Simulation summary

| Crystal | Space group | Functional | Interband part of Im ε(ω) at a photon energy of 0.5 eV | Interband part of Im ε(ω) at a photon energy of 0.75 eV | Interband part of Im ε(ω) at a photon energy of 1 eV | Interband part of Im ε(ω) at a photon energy of 1.25 eV | Interband part of Im ε(ω) at a photon energy of 1.5 eV | Interband part of Im ε(ω) at a photon energy of 2 eV |
|---|---|---|---|---|---|---|---|---|
| Pd8Te2Se | C2/m, No. 12 | r2SCAN | 67 | 50 | 40 | 31 | 22 | 18 |